DFT results

PBEsol predicts that Sc₄Ti₄Si₃Ge (I4mm, tetragonal) has a formation energy per atom of -0.75 eV per atom.
SevenNet-l3i5 (machine-learned potential) predicts that the (001) facet of Nb₂Ni₇ (C2/m, monoclinic) (d_slab = 17.6 Å) has an E_surf of 1.52 J/m2.